DFT results

Formula, Space group, Theory, Result, lab value
Tl2AgIn3F12, R-3m, r2SCAN shifted to the HSE06 gap, refractive index at 589 nm (across c) 1.61; refractive index at 589 nm (along c) 1.64, -
tetragonal N4WZn3, I-42m, r2SCAN shifted to the HSE06 gap, refractive index at 589 nm (across c) 2.60; refractive index at 589 nm (along c) 2.62, -
Na2PbCl6, R-3, r2SCAN+rVV10 shifted to the HSE06 gap, refractive index at 589 nm (across c) 1.94; refractive index at 589 nm (along c) 1.96, -
monoclinic Ca2CeF8, C2/m, r2SCAN shifted to the HSE06 gap, refractive index at 589 nm (along b) 1.63; refractive index at 589 nm (at 9° from a) 1.67; refractive index at 589 nm (nearly perpendicular to the ab plane) 1.71, -
monoclinic AgF6KNa, C2, r2SCAN shifted to the HSE06 gap, refractive index at 589 nm (at 29° from c) 1.66; refractive index at 589 nm (along b) 1.71; refractive index at 589 nm (at 28° from a) 1.79, -
tetragonal BaBr5CsLi2, P4/mmm, r2SCAN+rVV10 shifted to the HSE06 gap, refractive index at 589 nm (across c) 1.79; refractive index at 589 nm (along c) 1.78, -
Rb2MgSn, Cmcm, r2SCAN shifted to the HSE06 gap, refractive index at 589 nm (along a) 2.17; refractive index at 589 nm (along b) 3.58; refractive index at 589 nm (along c) 3.86, -
Nd2GeO5, P21/c, r2SCAN shifted to the HSE06 gap, refractive index at 589 nm (at 30° from c) 1.91; refractive index at 589 nm (along b) 1.93; refractive index at 589 nm (at 47° from a) 1.94, Nd2GeO5 (phase not stated): refractive index = 1.948
monoclinic InKO6Si2, C2/c, r2SCAN shifted to the HSE06 gap, refractive index at 589 nm (at 29° from c) 1.68; refractive index at 589 nm (along b) 1.69; refractive index at 589 nm (at 43° from a) 1.70, -
monoclinic La2NpO8Tl, P2/m, r2SCAN shifted to the HSE06 gap, refractive index at 589 nm (at 40° from c) 2.29; refractive index at 589 nm (along b) 2.38; refractive index at 589 nm (at 47° from a) 2.51, -
WO3N2H4, P3221, r2SCAN+U+rVV10 shifted to the HSE06 gap, refractive index at 589 nm (across c) 1.99; refractive index at 589 nm (along c) 2.03, -
monoclinic HgKLiSe2, C2/m, r2SCAN+rVV10 shifted to the HSE06 gap, refractive index at 589 nm (at 36° from c) 2.37; refractive index at 589 nm (at 45° from a) 2.87; refractive index at 589 nm (along b) 2.91, -
Ag2BiAlS4, Pmn21, r2SCAN shifted to the HSE06 gap, refractive index at 589 nm (along a) 3.10; refractive index at 589 nm (along b) 2.64; refractive index at 589 nm (along c) 2.83, -
monoclinic BH3NaO10P2V, C2/c, r2SCAN+U shifted to the HSE06 gap, refractive index at 589 nm (at 44° from a) 1.62; refractive index at 589 nm (along b) 1.65; refractive index at 589 nm (at 18° from c) 1.67, -
Li2AgUBr8, P-1, r2SCAN+U shifted to the HSE06 gap, refractive index at 589 nm (at 46° from c) 1.23; refractive index at 589 nm (at 24° from b) 1.95; refractive index at 589 nm (at 32° from a) 2.00, -
hexagonal LiSbZn, -, r2SCAN shifted to the HSE06 gap, refractive index at 589 nm (across c) 4.44; refractive index at 589 nm (along c) 4.68, -
orthorhombic AcCsMnSe3, Cmcm, r2SCAN+rVV10 shifted to the HSE06 gap, refractive index at 589 nm (along a) 2.31; refractive index at 589 nm (along b) 2.16; refractive index at 589 nm (along c) 2.33, -
monoclinic Bi2MnO6Ti, Pm, r2SCAN+U shifted to the HSE06 gap, refractive index at 589 nm (at 21° from a) 2.27; refractive index at 589 nm (along b) 2.35; refractive index at 589 nm (at 24° from c) 2.37, -
monoclinic FeNa4O6Sb, C2, r2SCAN+U shifted to the HSE06 gap, refractive index at 589 nm (perpendicular to the ab plane) 1.80; refractive index at 589 nm (at 5° from b) 1.89; refractive index at 589 nm (at 5° from a) 1.90, -
tetragonal F6GaNaNi, P4_2nm, r2SCAN+U shifted to the HSE06 gap, refractive index at 589 nm (across c) 1.46; refractive index at 589 nm (along c) 1.48, -
CsTlSbF5, Cmcm, r2SCAN shifted to the HSE06 gap, refractive index at 589 nm (along a) 1.73; refractive index at 589 nm (along b) 1.68; refractive index at 589 nm (along c) 1.71, -
triclinic MgNb4O12V, P1, r2SCAN+U shifted to the HSE06 gap, refractive index at 589 nm (at 48° from c) 2.03; refractive index at 589 nm (at 22° from a) 2.10; refractive index at 589 nm (at 39° from b) 2.26, -
trigonal Ba3MnO9Ti2, P-3m1, r2SCAN+U shifted to the HSE06 gap, refractive index at 589 nm (across c) 2.52; refractive index at 589 nm (along c) 2.53, -
monoclinic CaSiF6·2H2O, P2_1/c, r2SCAN shifted to the HSE06 gap, refractive index at 589 nm (at 10° from a) 1.42; refractive index at 589 nm (along b) 1.42; refractive index at 589 nm (at 11° from c) 1.43, -
tetragonal Hf2O5S2Y2, I4/mmm, r2SCAN shifted to the HSE06 gap, refractive index at 589 nm (across c) 2.25; refractive index at 589 nm (along c) 2.24, -
orthorhombic Na2NiO2, Cmc2_1, r2SCAN+U shifted to the HSE06 gap, refractive index at 589 nm (along a) 2.04; refractive index at 589 nm (along b) 1.89; refractive index at 589 nm (along c) 1.86, -
triclinic C34H22N2S6, P-1, r2SCAN+rVV10 shifted to the HSE06 gap, refractive index at 589 nm (at 32° from c) 0.79; refractive index at 589 nm (at 53° from a) 1.55; refractive index at 589 nm (at 36° from b) 2.50, -
rhombohedral InS, R-3m, r2SCAN shifted to the HSE06 gap, refractive index at 589 nm (across c) 3.84; refractive index at 589 nm (along c) 4.39, -
orthorhombic Cs2LiS4V, Fddd, r2SCAN+rVV10 shifted to the HSE06 gap, refractive index at 589 nm (along a) 2.31; refractive index at 589 nm (along b) 2.22; refractive index at 589 nm (along c) 2.21, -
orthorhombic LiN3Zr2, Immm, r2SCAN shifted to the HSE06 gap, refractive index at 589 nm (along a) 3.31; refractive index at 589 nm (along b) 3.10; refractive index at 589 nm (along c) 3.02, -
triclinic I4LiO12Tl, P-1, r2SCAN+rVV10 shifted to the HSE06 gap, refractive index at 589 nm (at 25° from a) 2.03; refractive index at 589 nm (at 26° from c) 2.11; refractive index at 589 nm (along b) 2.23, -
AuV3O9, C2/c, r2SCAN shifted to the HSE06 gap, refractive index at 589 nm (along b) 2.11; refractive index at 589 nm (at 56° from a) 2.19; refractive index at 589 nm (at 24° from c) 2.33, -